| compound | space group | method | result | experiment |
|---|---|---|---|---|
| Ti5NbAl2 | I4/mmm | r²SCAN | C11 206 GPa; C12 59.5 GPa; C13 95.4 GPa; C33 169 GPa; C44 76.1 GPa; C66 18.1 GPa | - |
| Zr2Ni9Ge | P4/mmm | r²SCAN | Bader partial charge averaged over Zr sites 1.58 e; Bader partial charge averaged over Ni sites -0.37 e; Bader partial charge averaged over Ge sites 0.17 e | - |
| BaAuSnGe2 | I4mm | r²SCAN | real permittivity ε′ at 633 nm -3.9; imaginary part of the relative permittivity at 633 nm 17 | - |
| (N2H5)4(P4O12) | P-1, triclinic | r²SCAN+rVV10 | C24 -5.8 GPa; C25 -1.2 GPa; C26 -3.7 GPa; C34 3.1 GPa; C35 2.7 GPa; C36 -1.6 GPa | - |
| YZrGe4 | Amm2 | r²SCAN | real permittivity ε′ at 633 nm 0.76; imaginary part of the relative permittivity at 633 nm 20 | - |
| Cs2IrBr2F4 | I4/mmm, tetragonal | r²SCAN+rVV10 | magnitude of e²qQ/h at the Br site 342 MHz; highest NQR transition frequency for Br 171 MHz; F-site V_zz 15.8 ×10²¹ V/m²; asymmetry parameter of the electric field gradient at F 0.54 | - |
| perovskite NaSbO3 | Pnma | r²SCAN | calculated smallest valence-to-conduction band separation at the same k-point 2.12 eV; calculated electronic band gap E_g with SOC included 2.12 eV | NaSbO3 (ilmenite, R-3): band gap = 3.6 eV |
| Zr3NbMn8 | Cm, monoclinic | r²SCAN | Nb-site V_zz -3.58 ×10²¹ V/m²; asymmetry parameter of the electric field gradient at Nb 0.62; magnitude of e²qQ/h at the Nb site 27.7 MHz; highest NQR transition frequency for Nb 4.46 MHz | - |